Compound  Symmetry  Functional  Remark  Formation enthalpy [eV per atom]  experiment
PdAu4FeSb  P4/mmm  r2SCAN meta-GGA  not the ground state  0.03  -
AlCu6Ti  Pmm2  DFT-LDA  doubtful: it includes the strain energy of another functional's geometry  -0.13  -
ordered PbCuCrTe0.5S2.5  Pm  SCAN+rVV10  doubtful: it includes the strain energy of another functional's geometry  -0.56  -
RuSi2  P4/mmm  RPA@r²SCAN  -  -0.35  RuSi2 (phase not stated): formation enthalpy = -16 kcal/mol (298 K)
ordered Hg0.25Zn0.75Te  I-42m  PET-OMAD-S+D3(BJ) (machine-learned potential)  -  -0.24  -
FePdNi  I4mm  MACE-MPA-0 (machine-learned potential)  -  -0.04  -
ReTa4Se10  Cm  vdW-DF-cx  doubtful: it includes the strain energy of another functional's geometry  -0.75  -
Mg2CdTe3  I4/mmm  r2SCAN meta-GGA  -  -0.78  -